amorphous Si3N4 with NH2 and NH surface densities of 4.3 and 4.3 nm⁻², respectively, surface N atom (bonded to H and Si, and to C of the adsorbate; 0.3 Å below the adsorbate-free surface's top heavy atom) beside reacted W(CO)6 (inserted into a surface Si-N bond), coverage 0.86 per nm²
functional: r2SCAN ΔSCF on r2SCAN+rVV10 geometries
remark: its lab check passed, but had no case like this; one small patch, and a learned potential made the glass; the surface is metastable, as it has a lower form; other products may be lower
N 1s XPS peak position on a binding-energy scale zeroed at the adsorbate-free surface's vacuum level and calibrated with one measured line: 402.82 eV
N 1s binding energy shift relative to the substrate peak: 1.80 eV
initial-state part of BE(N 1s) − BE(substrate N 1s): 1.60 eV
core-hole screening contribution to the N 1s BE shift relative to the substrate signal: 0.20 eV

AlN(10-10) fully covered with Al-NH2 and N-H groups (one NH2 per top Al, one H per top N), surface N atom (bonded to 3 Al, and to Al of the adsorbate; 1.7 Å below the adsorbate-free surface's top heavy atom) beside the adsorbed product of the step N-AlMe(OiPr)* + NH3 → N-Al(NH2)(OiPr)* + CH4 (earlier: AlMe2(OiPr) monomer binds at N-H and loses Me as CH4), coverage 1.08 per nm²
functional: r2SCAN ΔSCF on r2SCAN+rVV10 geometries
remark: its lab check passed, but had no case like this; the product may have lower forms
N 1s XPS peak position on a binding-energy scale zeroed at the adsorbate-free surface's vacuum level and calibrated with one measured line: 400.99 eV
N 1s binding energy shift relative to the substrate peak: 0.12 eV
initial-state part of BE(N 1s) − BE(substrate N 1s): -0.01 eV
core-hole screening contribution to the N 1s BE shift relative to the substrate signal: 0.13 eV

(101) face of alpha-cristobalite SiO2 carrying 4.9 hydroxyls per square nanometre as single silanols, N atom (in a molecule with no bond to the surface; bonded to 2 H and C; accepting an H bond from O, donating an H bond to O) of intact adsorbed aniline, coverage 0.61 per nm²
functional: PBEsol ΔSCF on r2SCAN+rVV10 geometries
remark: its lab check passed, but had no case like this
N 1s XPS peak position on a binding-energy scale zeroed at the adsorbate-free surface's vacuum level and calibrated with one measured line: 405.30 eV

clean m-ZrO2(-111), N atom (bonded to H and 2 Si, and to Zr of the surface; donating an H bond to O) of intact adsorbed SiMe3(NHSiMe3), coverage 0.75 per nm²
functional: PBEsol ΔSCF on r2SCAN+rVV10 geometries
remark: its lab check passed, but had no case like this; at best metastable, as a reacted form is lower
N 1s XPS peak position on a binding-energy scale zeroed at the adsorbate-free surface's vacuum level and calibrated with one measured line: 403.33 eV

adsorbate-free Si(100) with buckled Si-Si dimers in a p(2×2) arrangement, N atom (bonded to H and 2 C) of intact adsorbed pyrrole, coverage 0.85 per nm²
functional: r2SCAN ΔSCF on r2SCAN+rVV10 geometries
N 1s XPS peak position on a binding-energy scale zeroed at the adsorbate-free surface's vacuum level and calibrated with one measured line: 403.62 eV

hydroxyl-covered monoclinic HfO2(001) with a bridging OH density of 7.6 × 10¹⁴ cm⁻², N atom (in C6H18HfN3; bonded to 2 C and Hf; one of 2 alike) of the adsorbed product of the step O-H* + Hf(NMe2)4 → O-Hf(NMe2)3* + HNMe2, coverage 0.95 per nm²
functional: PBEsol ΔSCF on r2SCAN+rVV10 geometries
remark: its lab check passed, but had no case like this; the product may have lower forms
N 1s XPS peak position on a binding-energy scale zeroed at the adsorbate-free surface's vacuum level and calibrated with one measured line: 402.59 eV

Ru(0001), with a quarter layer of O in hcp hollows (2×2), N atom (bonded to 2 H, and to 2 Ru of the surface) of intact adsorbed NH2, coverage 0.99 per nm²
functional: r2SCAN ΔSCF on r2SCAN+rVV10 geometries
Fermi-referenced N 1s XPS binding energy calibrated to a single measured peak: 397.89 eV

amorphous HfO2 capacitor with TiN(001) electrodes and 5.2 excess O atoms per nm², N atom (bonded to 5 Ti at 2.12 to 2.18 Å and 1 La at 2.98 Å; bonded to the added La; in the electrode's outer plane) at La on Hf's site (2.9 Å into the amorphous HfO2 from the electrode's outer plane) in a stack
functional: LAK ΔSCF on r2SCAN geometries
remark: atoms' shifts narrowly missed their lab check; one small model of the interface; the stack has a lower, rebuilt form; includes a wider rearrangement of the stack; atoms move off their sites
XPS binding energy of N 1s with respect to the Fermi level, calibrated to a single experimental line: 396.41 eV
N 1s CLS vs. the average BE in the defect-free electrode interior: -0.83 eV

bare Mo(110), N atom (bonded to H and 2 C, and to Mo of the surface) of intact adsorbed pyrrole, coverage 0.89 per nm²
functional: r2SCAN ΔSCF on r2SCAN+rVV10 geometries
remark: its lab check passed, but had no case like this
Fermi-referenced N 1s XPS binding energy calibrated to a single measured peak: 399.78 eV

a-InGaZnO4 with OH coverage of 6.9 nm⁻², N atom (in C6H17N2OZr; bonded to 2 C and Zr, and to Ga of the surface) of the adsorbed product of the step O-Zr(NEtMe)3* + H2O → O-Zr(NEtMe)2(OH)* + HNEtMe (earlier: Zr(NEtMe)4 binds at O-H and loses NEtMe as HNEtMe), coverage 0.86 per nm²
functional: PBEsol ΔSCF on r2SCAN+rVV10 geometries
remark: its lab check passed, but had no case like this; one small patch, and a learned potential made the glass; the surface is metastable, as it has a lower form; the product may have lower forms
N 1s XPS peak position on a binding-energy scale zeroed at the adsorbate-free surface's vacuum level and calibrated with one measured line: 403.59 eV

pristine (0001) facet of α-phase Al2O3, N atom (bonded to 2 C and Si, and to Al of the surface; one of 2 alike) of intact adsorbed SiH2(NEt2)2, coverage 0.73 per nm²
functional: r2SCAN ΔSCF on r2SCAN+rVV10 geometries
remark: its lab check passed, but had no case like this; partly dissociated, with a bond stretched by over 18%
N 1s XPS peak position on a binding-energy scale zeroed at the adsorbate-free surface's vacuum level and calibrated with one measured line: 403.42 eV

bare NiAl(110), N atom (bonded to 2 C and Si) of intact adsorbed SiH2(NMe2)2, coverage 1.08 per nm²
functional: RPBE ΔSCF on r2SCAN+rVV10 geometries
remark: its lab check passed, but had no case like this; the hole is probably overscreened in this small cell
Fermi-referenced N 1s XPS binding energy calibrated to a single measured peak: 398.88 eV

amorphous SiO2/amorphous InGaZnO4 heterostructure, added N atom (bonded to 1 Si at 1.69 Å, 1 Ga at 1.90 Å and 1 In at 2.09 Å; 0.9 Å into the amorphous InGaZnO4 from the interface) at an O vacancy with added N (charge -1; 0.9 Å into the amorphous InGaZnO4 from the interface) in a stack
functional: r2SCAN ΔSCF on HSE06 geometries
remark: atoms' shifts narrowly missed their lab check; one small model of the interface
XPS binding energy of N 1s from the valence-band edge of amorphous InGaZnO4, with single-line calibration to experiment: 393.79 eV